At the LAK + Boltzmann transport with a constant relaxation time level, ZrPtAl (space group P-62c) (r2SCAN structure) (remark: the same calculation in r2SCAN missed its lab check on Hall coefficients for a constant mean free path; so anisotropic that a polycrystal's value can lie far from the mean) shows an ordinary weak-field Hall coefficient at 295 K (negative if electron-like) (field along a) of 0.732 ×10⁻¹⁰ m³/C, an ordinary weak-field Hall coefficient at 295 K (negative if electron-like) (field along c) of 31.7 ×10⁻¹⁰ m³/C and an ordinary weak-field Hall coefficient at 295 K (negative if electron-like) (averaged over directions) of 11.1 ×10⁻¹⁰ m³/C.